## SrLa2HfO6 (#146), substitutional nitrogen on the oxygen site (next to 1 Hf, 2 La and 1 Sr), 1 of 18 replaced
SevenNet-0 (machine-learned potential) results
substitution energy E_sub: 4.98 eV

## H4MnSOCl2 (#5)
r2SCAN+D3(BJ) results
remark: doubtful
CBM effective mass: 2.02 m0

## Cu3ScAl2SiSe8 (#81)
DFT-PBEsol results
heat of formation: -0.64 eV atom⁻¹

## Nb2Rh9Zn (P4/mmm), Ti substituting for Nb, 25% Ti
WC results
electronic DOS in a window of about ±0.4 eV centered on the Fermi energy: 0.883 states/eV per atom

## Co2AlSi2 (P-3m1)
GAM results
electronic DOS in a window of about ±0.4 eV centered on the Fermi energy: 0.343 states/eV per atom

## La8AgSn2 (#12)
DFT-PBEsol results
electronic DOS in a window of about ±0.4 eV centered on the Fermi energy: 1.221 states/eV per atom
shear modulus (VRH average): 10.97 GPa
polycrystalline Young's modulus (Hill): 29.99 GPa
Poisson's ratio (Voigt–Reuss–Hill average): 0.366
polycrystalline longitudinal elastic wave velocity v_l: 2.716 km s⁻¹
v_t (polycrystal): 1.248 km s⁻¹

## MgZn4O5 (#160), substitutional nitrogen on the oxygen site (site 2 of 5), 1 of 20 replaced
DFT (LDA) results
calculated maximum bandgap in the neighbourhood of the Fermi energy: 0.944 eV
calculated energy gap between occupied and unoccupied states: 0.000 eV
experiment: Zn0.8Mg0.2O (alloy, wurtzite, P63mc): optical gap 3.75 eV (film, 300 K, nominal composition, Mg fraction 0.1725 by EDX, Tauc plot of absorption)

## (100)-oriented Co3Pt surface (#139), 9.0 Å thick film
HSEsol results
remark: doubtful: the cells may be in different spin or electronic states, so their differences needn't come from the stated change
vacuum work function: 4.55 eV